the 4-formula-unit SrTiO3 perovskite supercell with 1 Zr substituted for Ti ((111) film at +2% biaxial strain, space group P1, pseudocubic axes a ≤ b ≤ c) was studied in LDA (remark: the same calculation in r2SCAN+rVV10 missed its lab check; for one orientation of the dopants; the cell is polar, so this may be a frozen ferroelectric's response; r2SCAN+rVV10 missed a lab check of how strain shifts anatase's soft mode; omits the quantum motion that keeps real SrTiO3 non-polar), where its soft-mode frequency ωs in the a direction equals 50 1/cm, its wavenumber of the soft transverse optical phonon polarised along b equals 117 1/cm, its soft TO mode frequency for E ∥ c equals 146 1/cm, its proportion of the ionic dielectric response along a arising from the soft phonon equals 0.22, its soft-mode share of the b-axis lattice permittivity equals 0.28 and its relative contribution of the soft mode to the lattice dielectric constant along c equals 0.14.
anatase TiO2 with 2 Ti replaced by Zr in a supercell of 8 formula units (one quasi-random cell, stress-free, space group P-1, the ideal anatase cell's axes a ≤ b) was studied in r2SCAN+rVV10 (remark: this method missed its lab check), where its soft-mode frequency ωs in the a direction equals 119 1/cm, its wavenumber of the soft transverse optical phonon polarised along b equals 57 1/cm, its soft TO mode frequency for E ∥ c equals 306 1/cm, its proportion of the ionic dielectric response along a arising from the soft phonon equals 0.59, its soft-mode share of the b-axis lattice permittivity equals 0.11 and its relative contribution of the soft mode to the lattice dielectric constant along c equals 0.46.